{"compound": "Sr4HgSnS6", "space_group": "P-3m1", "method": "PBE", "heat of formation [eV atom⁻¹]": -1.48}
{"compound": "Rb2CdSe2O6", "space_group": "R-3m", "method": "MACE-MPA-0 (machine-learned potential)", "heat of formation [eV atom⁻¹]": -1.42}
{"compound": "CuGaS2", "space_group": "R-3m", "method": "revTPSS", "remark": "doubtful: it includes the strain energy of another functional's geometry", "heat of formation [eV atom⁻¹]": -0.33}
{"compound": "NiZr2O5", "space_group": "Cmcm", "method": "PBE+U", "heat of formation [eV atom⁻¹]": -3.18}
{"compound": "GeSiO4", "space_group": "Fmmm", "method": "SevenNet-0 (machine-learned potential)", "heat of formation [eV atom⁻¹]": -2.19}
{"compound": "Hf2Sn2S3Se5", "system": "2D sheet", "method": "r2SCAN", "remark": "doubtful: it includes the strain energy of another functional's geometry", "heat of formation [eV atom⁻¹]": -1.04}
{"compound": "Sn2HfRuO6", "space_group": "I4/m", "method": "MACE-MPA-0 (machine-learned potential)", "heat of formation [eV atom⁻¹]": -1.85}
{"compound": "TlBiS2", "space_group": "P-6m2", "method": "r2SCAN", "heat of formation [eV atom⁻¹]": -0.17}
{"compound": "HfTiMo2Si4", "space_group": "Pm", "method": "r2SCAN", "heat of formation [eV atom⁻¹]": -0.48}
{"compound": "IrHf2NbO8", "space_group": "Cmm2", "method": "r2SCAN", "remark": "doubtful: it includes the strain energy of another functional's geometry", "heat of formation [eV atom⁻¹]": -2.84}
{"compound": "AuSbAsI", "space_group": "R3m", "method": "AM05", "heat of formation [eV atom⁻¹]": 0.10}
{"compound": "Al4AsP3", "space_group": "P-43m", "method": "PBEsol", "heat of formation [eV atom⁻¹]": -0.54}
{"compound": "LiMoSe2", "space_group": "R-3m", "method": "LDA", "remark": "doubtful: it includes the strain energy of another functional's geometry", "heat of formation [eV atom⁻¹]": -0.58}
{"compound": "Cd4Zn2SeS5", "space_group": "P3m1", "method": "LDA", "heat of formation [eV atom⁻¹]": -0.70}
{"compound": "IrPt2NiAl4", "space_group": "Pmm2", "method": "SevenNet-l3i5 (machine-learned potential)", "heat of formation [eV atom⁻¹]": -0.91}
{"compound": "Ge7Si", "space_group": "P3m1", "method": "PET-OMat-S (machine-learned potential)", "heat of formation [eV atom⁻¹]": 0.01}
{"compound": "PbGe2Si7", "space_group": "R3m", "method": "PBEsol", "heat of formation [eV atom⁻¹]": 0.15}
{"compound": "Mg3CdF8", "space_group": "C2/m", "method": "LAK", "remark": "doubtful: it includes the strain energy of another functional's geometry", "heat of formation [eV atom⁻¹]": -3.60}
{"compound": "TaVSe5", "space_group": "Pmn21", "method": "PBE", "heat of formation [eV atom⁻¹]": -0.41}
{"compound": "AuLi2AsS4", "space_group": "P-42m", "method": "PBE", "remark": "doubtful: it includes the strain energy of another functional's geometry", "heat of formation [eV atom⁻¹]": -0.49}
{"compound": "CuSe (copper monoselenide)", "space_group": "F-43m", "method": "PET-OMat-S (machine-learned potential)", "remark": "doubtful: it includes the strain energy of another functional's geometry", "heat of formation [eV atom⁻¹]": -0.12, "measured": "CuSe (P63/mmc): formation enthalpy = -39.5 kJ/mol (298 K)"}
{"compound": "Ni3Au", "space_group": "Pm-3m", "method": "LDA", "heat of formation [eV atom⁻¹]": 0.08}
{"compound": "ScPbSbBr2", "space_group": "P-6m2", "method": "WC", "remark": "doubtful: it includes the strain energy of another functional's geometry", "heat of formation [eV atom⁻¹]": -0.41}
{"compound": "SrPbTi2O6", "space_group": "Amm2", "method": "PBE", "remark": "doubtful: it includes the strain energy of another functional's geometry", "heat of formation [eV atom⁻¹]": -2.73}